Compound & Symmetry & System & Functional & Remark & Result \\
\hline
amorphous In-Zn oxide (In:Zn = 1:2) & - & Zn atom (bonded to 4 O at 1.92 to 2.08 Å) (the higher in coupling of 2 such), defect-free, quenched sample 3 & r²SCAN & such values missed their lab check; a learned potential made the glass & ⁶⁷Zn quadrupole coupling constant (C_Q) 43.5 MHz; EFG asymmetry parameter η 0.33 \\
the reaction CCCC(CF3)O* → CCCC(CF2)O* + F* on Al/Cu-terminated θ-CuAl2(101) & - & - & RPBE//rev-vdW-DF2 & the surface itself rearranges & activation energy from the adsorbed reactant 0.60 eV \\
the reaction HCOOH* → COOH* + H* on Rh(111) precovered with 1.3 (Cp) per nm² & - & 1.57 nm² cell & optB88-vdW//rev-vdW-DF2 & the same calculation in rev-vdW-DF2 missed its lab check on clean surfaces' barriers; any barrier to entering the layer is left out & transition-state level on the energy profile, with the gas-phase reactant as zero -0.37 eV \\
adsorbate-free Pt(111) & - & Cl atom (in Cl3Si; bonded to Si; one of 3 alike) of the adsorbed product of the step SiCl4 → SiCl3* + Cl*, adsorbed at an areal density of 0.94/nm² & r2SCAN+rVV10 & the program warned about the relaxation's electronic state; the product may have lower forms & chlorine–silicon bond length 2.06 Å; height h above the top non-H atom of the adsorbate-free slab 3.2 Å \\
wurtzite Al$_{0.67}$Sc$_{0.33}$N alloyed with Y at 16.7% of the cation sites & - & (0001) film, -3% biaxial strain, one Al$_{24}$Sc$_{16}$Y$_{8}$N$_{48}$ SQS, lowest-barrier unconstrained switching path found, 48 f.u. & PBEsol & not checked against measurements & ΔE$_{sw}$ (switching barrier) 54.8 meV per formula unit \\
hydroxylated monoclinic ZrO2(-111), with 4.5 bridging OH per nm² & - & Cl atom (in Cl4Ta; bonded to Ta; accepting an H bond from O) of the adsorbed product of the step O-H* + TaCl5 → O-TaCl4* + HCl, coverage 0.75 per nm² & r2SCAN+rVV10 & the product may have lower forms & chlorine–tantalum bond length 2.37 Å; acceptor···H separation in the H bond accepted from O–H 2.14 Å; height h above the top non-H atom of the adsorbate-free slab 1.5 Å \\
Ir(EtCp)(CO)2 + NH$_{2}$ → Ir(cyclo[C(CH$_{2}$CH$_{2}$)CHCHCHCH])(CO)$_{2}$ + NH$_{3}$ in the gas phase & - & - & transition-state theory with Eckart tunneling on ωB97M-V//ωB97X-D3(BJ) & not checked against measurements & log10 per-collision reaction probability (HPL, 100 °C) -8.2; log10 per-collision reaction probability (HPL, 200 °C) -7.6; log10 per-collision reaction probability (HPL, 300 °C) -7.1; log10 per-collision reaction probability (HPL, 400 °C) -6.8 \\
clean Si-Co-Si trilayer-terminated CoSi$_{2}$(111) & - & C atom (bonded to 3 H and N; one of 2 alike) of intact adsorbed SiH3(NMe2), adsorbed at an areal density of 0.91/nm² & r2SCAN+rVV10 & at best metastable, as a reacted form is lower & carbon–hydrogen bond length 1.09 Å; carbon–nitrogen bond length 1.50 Å; height h above the top non-H atom of the adsorbate-free slab 2.6 Å \\
amorphous In-Ga-Zn oxide (In:Ga:Zn = 1:2:1) & - & O atom (bonded to 1 In, 1 Ga and 1 Zn; 2.78 Å from the defect) at an O vacancy holding two H (charge +2; as one H on metal and a hydroxyl; the missing O was bonded to 2 Ga and 1 Zn; nearest metals Ga at 1.6 Å, Zn at 2.7 Å, Ga at 2.8 Å, Ga at 2.8 Å and Ga at 3.1 Å) & LAK on r2SCAN geometries & such values missed their lab check; a learned potential made the glass & ¹⁷O quadrupole coupling constant (C_Q) 3.33 MHz \\
amorphous In-Ga oxide (In:Ga = 2:1) & - & O atom (bonded to 3 In and 1 Ga at 1.86 to 2.41 Å), defect-free, quenched sample 4 & HSE06 on r2SCAN geometries & such values missed their lab check; a learned potential made the glass & ¹⁷O quadrupole coupling constant (C_Q) 3.09 MHz \\
gaseous AlMe2(dmp) & - & name: (3-dimethylaminopropyl)dimethylaluminium & G0W0@ωB97X-D3(BJ)//ωB97X-D3(BJ) & - & ionization energy of occupied level 1, counted from the highest, degenerate levels grouped 8.8 eV \\
interface model of orthorhombic Hf$_{0.5}$Zr$_{0.5}$O$_{2}$(100) on a-SiO$_{2}$ & - & O vacancy with added 2 H (charge +2; at the interface; nearest its centre are H at 1.2 Å, O at 1.9 Å and H at 2.1 Å) in a stack & PBEsol on HSE06 geometries & atoms' shifts narrowly missed their lab check; one small model of the interface; the alloy is an ordered stand-in & defect-induced initial-state O 1s CLS of a single atom at 1.9 Å from the centre of the defect 2.02 eV; defect-induced initial-state O 1s CLS of a single atom at 2.3 Å from the centre of the defect 0.79 eV; defect-induced initial-state Zr 3d CLS of a single atom at 2.3 Å from the centre of the defect 0.83 eV; defect-induced initial-state Si 2p CLS of a single atom at 2.4 Å from the centre of the defect 1.39 eV; defect-induced O 1s XPS binding energy shift in the initial-state approximation, averaged over 2 atoms located 2.5 Å from the center of the defect 0.56 eV; defect-induced initial-state Si 2p CLS of a single atom at 2.6 Å from the centre of the defect 0.51 eV \\
(101)-oriented alpha-cristobalite SiO$_{2}$ with 4.9 Q3 Si-OH surface sites per nm² & - & band of the Si-O stretch of OH bonded to Si and Zr (one mode per cell) at the reacting site before the step Zr-O-H* + HfCl4 → Zr-O-HfCl3* + HCl (earlier: ZrCl4 binds at O-H and loses Cl as HCl, then H2O replaces the grafted group's Cl with OH, releasing HCl (three times)), cell area 1.6 nm² & r2SCAN+rVV10 & not checked against measurements & IR band intensity per simulation cell (electric field along the surface normal) 19 km/mol \\
the reaction HCOOH* → COOH* + H* on Mo(321) precovered with 3.0 (CH3)3CN per nm² & - & 1.67 nm² cell & optB88-vdW//rev-vdW-DF2 & not checked against measurements; the layer rearranges into a lower form than its reference; the layer has a lower arrangement that the search missed; the search may have missed a lower arrangement of the layer & reaction energy E$_{rxn}$, non-interacting separate adsorbates -0.69 eV \\
wurtzite AlN & P6$_{3}$mc, No. 186 & defect pair of Al-site Hf and Al-site Zr (Hf$_{\mathrm{Al}}$–Zr$_{\mathrm{Al}}$), charge -1, spin 1/2, about Cs symmetry, nucleus: Zr with 5 N at 2.11 to 2.67 Å, part of the defect and with the most spin & PBEsol on HSE06 geometries & not checked against measurements; the sign means little, as η is near 1 & quadrupole interaction constant eQV_zz/h for zirconium-91 26.6 MHz \\
baddeleyite-type HfO$_{2}$ & - & defect pair of Hf-site Nb and F in an interstitial position (Nb$_{\mathrm{Hf}}$–F$_{\mathrm{i}}$), charge -1, spin 1/2, about C1 symmetry, nucleus: Hf with 7 O at 2.04 to 2.26 Å, 3.44 Å from the atom with the most spin & r2SCAN on HSE06 geometries & hardly checked against measurements for such a metal; the isotropic part lacks core polarization & ¹⁷⁷Hf isotropic hyperfine parameter a$_{iso}$ 13.2 MHz; ¹⁷⁷Hf anisotropic hyperfine parameter b (A∥ = a + 2b) -0.29 MHz \\